[Zn(C3H4N2)2(H2O)4]²⁺(aq) + C3H4N2(aq) ⇌ [Zn(C3H4N2)3(H2O)3]²⁺(aq) + H2O, ligand, in any protonation state: imidazole | r²SCAN-D4/SMD//B3LYP-D4 with 12 explicit outer waters (remark: the same calculation in ωB97M-V/SMD missed its lab check; the method's mean absolute error on like measurements is 2.9 log units) | log10 K_assoc at T = 25 °C: 2.8
near-interface indium dangling bond (backed by two phosphorus atoms and one oxygen atom) in a stack of Al2O3 on indium-terminated InP(001), 0.5 Å into the InP from interface 1, the upper cation-terminated (001) face of InP against Al2O3, total charge 0, reaction: In-H → bare In + H in a nearby bond | r2SCAN (remark: one path at one site in one model; the bonds that change differ from those named; only H's modes are counted; not checked against measurements) | ΔZPE of the forward barrier for H: -0.046 eV | ΔZPE of the forward barrier for D: -0.032 eV | ZPE correction to the reverse activation energy (H): -0.078 eV | ΔZPE‡_rev (D): -0.055 eV | zero-point energy correction to the reaction energy, with hydrogen: 0.032 eV | reaction-energy shift from zero-point motion for ²H: 0.023 eV
tetragonal CaAl4 [I4/mmm, tetragonal], rearranged defect originating from N_Al, relaxed from a start on the 4d Al site | r2SCAN (remark: not checked against measurements; a host atom left its site as it relaxed) | formation energy relative to the most stable N site in the extreme Al-rich limit, where a native defect has zero formation energy: 0.67 eV | formation energy relative to the most stable N site in the extreme Ca-rich limit, where a native defect has zero formation energy: 0.00 eV | defect formation energy relative to the lowest-energy N site, with chemical potentials halfway between their extremes: 0.31 eV
Br/Si(100)-(2×1) (two Br per dimer, one on each atom), one impact of a neutral 5 eV Cl atom, normal incidence aimed 0.93 Å from Br and 0.70 Å from Si, the first 2.1 Å above the top and the second at the top, slab at 0 K, at F_max on the projectile | PBEsol on r²SCAN geometries (remark: not checked against measurements; one trajectory, not a mean) | potential energy V (zero for the slab at rest with the projectile far away): 1.98 eV
amorphous SiO2 with 4.1 OH/nm², band of the N-C stretch of CH2 bonded to C and N (mixed with the N-C stretch of CH3 bonded to N; the highest in wavenumber of 3 such; one mode per cell) at the reacting site before the step O-H* + O-Hf(NEtMe)3* → (O)2Hf(NEtMe)2* + HNEtMe (earlier: Hf(NEtMe)4 binds at O-H and loses NEtMe as HNEtMe), 1.5 nm² per periodic cell | rev-vdW-DF2 (remark: such values missed their lab check in r2SCAN+rVV10; one small patch, and a learned potential made the glass) | harmonic vibrational frequency: 1143 cm-1
Mg-doped InSb (F-43m, 9.0×10²⁰ cm⁻³, 6.25% of In sites substituted), periodic doping with neutral atoms, cell held at the pristine r2SCAN+rVV10 size and shape | r2SCAN (remark: not checked against measurements) | spin–orbit coupling (SOC) contribution to the depth of EF below the valence band top for the pure host with rigid bands at the same hole density: 0.196 eV
amorphous In-Ga-Zn oxide (In:Ga:Zn = 1:4:1), Ga atom (bonded to 5 O at 1.86 to 2.15 Å), defect-free, quenched sample 4 | HSE06 on r²SCAN geometries (remark: such values missed their lab check; a learned potential made the glass) | ⁷¹Ga quadrupolar coupling constant C_Q: 20.9 MHz
amorphous In-Ga oxide (In:Ga = 1:2), O atom (bonded to 2 In and 2 Ga; 2.78 Å from the defect) at interstitial H (charge -1; as H on metal; nearest metals Ga at 1.8 Å, In at 2.0 Å, In at 2.7 Å, Ga at 3.2 Å and In at 3.4 Å) | r2SCAN (remark: such values missed their lab check; a learned potential made the glass; usually not the lowest form at this charge) | oxygen-17 quadrupolar coupling C_Q: -1.92 MHz | ηQ: 0.74
Si vacancy near the Si2N2O/Si(001) interface, 5.2 Å into the Si from interface 1, Si coordination 4 | HSE06 (remark: one site in one model; a nearby site is lower; a lower state of another sort isn't counted; this method missed its lab check) | defect effective U parameter centered on charge state +1: -0.07 eV | defect effective U parameter centered on charge state 0: 1.20 eV | defect effective U parameter centered on charge state -1: 0.17 eV
A-La2O3, complex of Hf at the La position and Si at the La position, charge +2, at a 4-fold site of O, C1 but nearly Cs symmetry, local vibrational mode: the 4th highest of 4 found about its light atoms | r2SCAN (remark: its lab check passed, but had no case like this) | isotopic shift Δν in the harmonic approximation (³⁰Si relative to ²⁸Si at the Si atom of the defect): -5.9 cm-1
CH3 on the Al-terminated (110) surface of Al3Ta precovered with 17.9 Ta/nm², slab cell with a surface area of 1.4 nm² | r²SCAN+rVV10//rev-vdW-DF2 (remark: the same calculation in rev-vdW-DF2 missed its lab check on clean surfaces) | adsorption energy (negative values indicate binding): -3.21 eV | ΔΔE_ads vs. clean surface (positive = weaker binding): -1.27 eV
monoclinic HfO2(-111) fluorinated to 18.3 F atoms/nm², F atom (bonded to Mo; F-Mo 1.82 Å; one of 4 alike) of intact adsorbed MoF6, surface concentration Γ = 0.76 nm⁻² | HSE06 ΔSCF on r²SCAN+rVV10 geometries (remark: not checked against measurements; the surface is metastable, as it has a lower form; a bond of the surface opens; less sure, as electrons probably drifted into a level that the hole pulls down) | ΔBE(F 1s) vs. F bonded to Mo in MoF6(g): 0.00 eV